Cr2ZrGeTe6 (Fdd2) by r²SCAN+rVV10 → ΔH_f -0.49 eV per atom
AlCuPY (Pmmn) by r²SCAN+rVV10 → ΔH_f -1.01 eV per atom